DFT results

DD-r2SCAN run on sphalerite (zinc sulfide), N substitutional on S (N_S), spin-polarized, total moment 1 μB at charge state +2 and 0 μB at charge state +1 (remark: it has rearranged away from the named sites; from an extrapolated curve; such values missed their lab check) finished: lattice relaxation energy in charge state +2, starting from the relaxed structure of charge state +1 = 0.79 eV, Huang–Rhys S of the final charge state +2 after a vertical transition at the geometry of charge state +1 = 52